- KH2PO3Te (Cm): DFT-LDA (remark: doubtful) hole mass (harmonic mean over directions) 1.604 m_e
- AlCoTi2 (P4/mmm): GGA-PBE density 5.133 g/cm³, mean distance to the nearest neighbour 2.634 Å, lattice constant a 2.815 Å, lattice constant c 7.413 Å, mean distance from the Co site to its 8 nearest neighbours 2.573 Å
- D022 Al3V (I4/mmm): CHGNet 0.3.0 (machine-learned potential) volume 14.8 Å³/atom
- PtVSi (F-43m): GGA-PBEsol volume 15.9 Å³/atom
- Ti2SrBaO6 (Fm-3m), +1.5% uniaxial strain along [111]: HSE computed band gap 3.25 eV [observed: Ba0.5Sr0.5TiO3 (alloy, Pm-3m): optical gap = 3.05 eV (film, spin-coated at 5500 rpm on Si, annealed at 850 C, Tauc plot from reflectance)]
- GaAlN2 (P3m1): GGA-PBEsol computed band gap 2.73 eV
- SnSi2Ge3 (Cm), Cm order: revPBE formation energy 0.07 eV/atom
- PbLa2ZrO6 (P21/c): GGA-PBE (remark: doubtful: it includes the strain energy of another functional's geometry) formation energy -2.86 eV/atom
- FeMnO3 (R3c): GGA-PBE formation energy -1.49 eV/atom
- SnSi5 (P3m1): r²SCAN formation energy 0.11 eV/atom
- CaF2 (Fm-3m): r²SCAN lowest optical phonon at the zone centre (negative if imaginary) 272.7 cm⁻¹
- C15 V2Zr (Fd-3m), -2.4% biaxial strain in the (001) plane: GGA-PBEsol density of states within about 0.2 eV of the Fermi level 1.795 states/eV per atom, energy relative to the unstrained cell 5.805 meV/atom, mean in-plane stress, positive in tension -2.434 GPa